PbMgFeH6 [F-43m, cubic], at a pressure of 16 GPa / revPBE (remark: doubtful) / harmonic mean of the directional hole effective masses: 1.989 m_e
YScGaN3 [Imm2, orthorhombic] / mBJ / harmonic mean of the directional hole effective masses: 0.591 m_e
ZrSn3S8 [P-3m1, trigonal] / LDA / harmonic mean of the directional hole effective masses: 0.671 m_e
Li2CaMgP2O8 [P-3, trigonal] / PBE (remark: doubtful) / harmonic mean of the directional hole effective masses: 6.240 m_e
Cs3ScCl6 [Fm-3m] / SCAN (remark: doubtful) / harmonic mean of the directional hole effective masses: 3.616 m_e
SrCaHf2O6 [P4/mmm] / PW91 (remark: doubtful) / harmonic mean of the directional hole effective masses: 1.264 m_e
Ge3N2O3 [Cmc21] / PBEsol (remark: doubtful) / harmonic mean of the directional hole effective masses: 0.963 m_e
HfSnCl8 [P2, monoclinic], uniaxial strain ∥ [100]: -3% / PBE (remark: doubtful) / harmonic mean of the directional hole effective masses: 2.637 m_e
Na3OCl [Pm-3m], +2% biaxial strain in the (111) plane, other dimensions held / LDA / harmonic mean of the directional hole effective masses: 1.643 m_e / strain energy per atom: 3.728 meV per atom / half-trace of the in-plane stress tensor (compression negative): 1.693 GPa
Ge5Si9 [Cm, monoclinic], shear strain of +1.2% between the [001] and [010] directions / PBE / harmonic mean of the directional hole effective masses: 0.174 m_e / strain energy per atom: 0.587 meV per atom / shear stress component: 0.762 GPa
Hf5SiN8 [R-3m, rhombohedral] / PBE (remark: doubtful) / harmonic mean of the directional hole effective masses: 0.636 m_e
KNa2AgO2 [I4mm, tetragonal] / PBEsol (remark: doubtful) / harmonic mean of the directional hole effective masses: 1.998 m_e
Sb2O5 [P21/c, monoclinic], -1.6% biaxial strain parallel to (100) / PBEsol (remark: doubtful: this method may have relaxed the cell to another structure than the given one) / harmonic mean of the directional hole effective masses: 0.951 m_e
Ba2PbTi3O9 [P-3m1, trigonal] / r2SCAN+rVV10 / harmonic mean of the directional hole effective masses: 0.818 m_e
Ag3SnP7 [P21/m, monoclinic], +3% biaxial strain parallel to (001), zero out-of-plane strain / PBEsol / harmonic mean of the directional hole effective masses: 0.619 m_e / strain energy per atom: 18.47 meV per atom / half-trace of the in-plane stress tensor (compression negative): 4.709 GPa
GaAlAsSb [I212121, orthorhombic] / LDA / harmonic mean of the directional hole effective masses: 0.131 m_e / Hill shear modulus: 38.07 GPa / E_Hill: 95.36 GPa / polycrystalline Poisson's ratio ν (Hill average): 0.252 / Vickers hardness HV from an empirical formula: 5.749 GPa